Computed values

At the r²SCAN+rVV10 level, near-interface oxygen vacancy in a-HfO₂/a-In₃GaZn₂O₈ (1.4 Å into the amorphous HfO2 from interface 2, total charge 0, reaction: the O vacancy + H2 → 2 H on its cations) (remark: one path at one site in one model; the H2 is bound to the site; not checked against measurements) shows a reverse reaction barrier of 1.25 eV.